When the gas-phase dissociation CoCl2(py) → CoCl(py) + Cl (py: pyridine) is calculated with r2SCAN-D4//ωB97X-D3(BJ) (remark: not checked against measurements), the bond dissociation energy at 0 K is 3.70 eV. We ran optB88-vdW on rev-vdW-DF2 geometries on an ordered monolayer of the thiol C6H5F9S (R-SH → RS* + H*, R = 1H,1H,2H,2H-perfluorohexyl, H* on a surface anion) on α-Al2O3 (surface orientation (0001), no adsorbates) (remark: not checked against measurements; a small difference, which magnifies errors) and found that its reaction energy per added molecule (on going from 2.04 to 2.56 per nm², negative if favourable) is -2.5 eV and its reaction energy per added molecule (on going from 2.56 to 3.41 per nm², negative if favourable) is -1.5 eV. We ran RPBE//r2SCAN+rVV10 on the etch step (*Si)SiCl3 + Cl(g) → *Si• + SiCl4(g) (Cl• breaking the last Si-Si back bond; once the site has reacted with 2 Cl2) on Si0.5Ge0.5(100) 2×1 with a single Cl bonded to each dimer atom (cell area 1.22 nm²) (remark: r2SCAN+rVV10 missed its lab check on barriers; includes the strain of a crowded layer; one random arrangement of the alloy; semilocal DFT tends to lower or remove radicals' barriers; without the halogen atom's spin-orbit coupling) and found that its transition-state energy (relative to the separated reactants) is 0.38 eV. When an N atom (bonded to 1 Si at 1.75 Å and 3 Ga at 1.93 to 2.02 Å; 0.8 Å into the Al0.25Ga0.75N from the interface at the N face (000-1) of Al0.25Ga0.75N) in a stack of polar-oriented Al0.25Ga0.75N with Si3N4 overlayers is calculated with r2SCAN ΔSCF on HSE06 geometries (remark: atoms' shifts narrowly missed their lab check; one small model of the interface), the core-level N 1s binding-energy shift (relative to the mean line inside the Al0.25Ga0.75N) is 0.60 eV.